Simulation summary

GGA-PBEsol gives (111)-oriented silicon with 66.7% H and 33.3% I surface coverage a grafting energy of -0.268 eV per site.